DFT results

| crystal | space group | system | theory | remark | result |
|---|---|---|---|---|---|
| Ge | Fd-3m | interstitial Cu at the Lomer edge dislocation, Burgers vector 1/2⟨110⟩, line along ⟨110⟩, glide plane (001), core structure: 5/7 ring, one defect per 16.1 Å of line | HSE06 on r²SCAN geometries | not checked against measurements; an electronic state is unsure; the crystal between the cell's cores is strongly sheared | most stable charge state at the dislocation core with the Fermi level 12% of the way up the gap 1 e; lowest-formation-energy charge state in the bulk crystal, EF − EV = 12% of Eg 1 e |
| Si | Fd-3m, no. 227 | iron replacing silicon at the Frank partial dislocation bordering an inserted extra plane, Burgers vector 1/3⟨111⟩, line along ⟨110⟩, fault plane (111), core structure: 5/7 ring, with every atom fourfold, one defect per 15.4 Å of line | HSE06 on r²SCAN geometries | not checked against measurements | lowest-formation-energy charge state in the dislocation core, EF at midgap 0.00 e; lowest-formation-energy charge state in the bulk crystal, EF at midgap -1 e; charge transition level ε(+1/0) in the bulk, relative to the VBM 0.11 eV; charge transition level ε(0/-1) in the bulk, relative to the VBM 0.40 eV |
| SiC | P63mc | P on Si's site at the C core of the basal 30° Shockley partial, 4H polytype, Burgers vector 1/3⟨1-100⟩, line along ⟨11-20⟩, glide plane (0001), core structure: glide set, with its core atoms paired along the line, one defect per 12.3 Å of line | HSE06 on r²SCAN geometries | not checked against measurements | lowest-formation-energy charge state in the dislocation core, EF at midgap 1 e; lowest-formation-energy charge state in the bulk crystal, EF at midgap 1 e; +1/0 charge-state transition energy at the dislocation core, referenced to the bulk valence band edge 1.82 eV; 0/-1 charge-state transition energy at the dislocation core, referenced to the bulk valence band edge 1.87 eV |
| Ga1 N1 | P6_3mc, no. 186 | Ni_i at the core of the mixed threading dislocation with b = 1/3⟨11-23⟩, Burgers vector 1/3⟨11-23⟩, line along [0001], glide plane (1-100), lowest core structure found, one defect per 10.4 Å of line | HSE06 on r²SCAN geometries | not checked against measurements | lowest-formation-energy charge state in the dislocation core, EF at midgap 1 e; lowest-formation-energy charge state in the bulk crystal, EF at midgap 1 e; +2/+1 charge-state transition energy at the dislocation core, referenced to the bulk valence band edge 1.13 eV; +1/0 charge-state transition energy at the dislocation core, referenced to the bulk valence band edge 1.79 eV; 0/-1 charge-state transition energy at the dislocation core, referenced to the bulk valence band edge 2.37 eV; charge transition level ε(+2/+1) in the bulk, relative to the VBM 1.30 eV |